Simulation summary

SrPt2Si (P3_212, no. 153), Ca_Sr center, 1 out of 9 / PET-MAD-S 1.6 (machine-learned potential) / ΔE_sub: -0.04 eV
cadmium diarsenide (I4_122, no. 98), Mo_Cd center, 1 out of 16 / SevenNet-l3i5+D3(BJ) (machine-learned potential) / ΔE_sub: 1.19 eV
monoclinic lanthanum tantalate, Mo_Ta center, 1 out of 4 / DFT-PBEsol / ΔE_sub: 3.82 eV
scheelite-type YVO4 (I41/a), In substituting for Y, 1 in 4 / DFT (r2SCAN) / ΔE_sub: 6.36 eV
CaPd6Bi (P4/mmm, no. 123), Sc_Ca center, 1 out of 4 / DFT (r2SCAN) (remark: doubtful: it includes the strain energy of another functional's geometry) / ΔE_sub: -1.40 eV
In4AlN2As3 (Cm, no. 8), Si_In center (next to 4 As), 1 out of 12 / hybrid DFT (HSE06) / ΔE_sub: -0.19 eV
ScTe (P63/mmc), sodium replacing scandium, 1 in every 16 substituted / DFT (r2SCAN) / ΔE_sub: -0.15 eV
Sc3S4 (P-1, no. 2), Se_S center (4-fold site), 1 out of 16 / PET-OMat-S (machine-learned potential) / ΔE_sub: 0.45 eV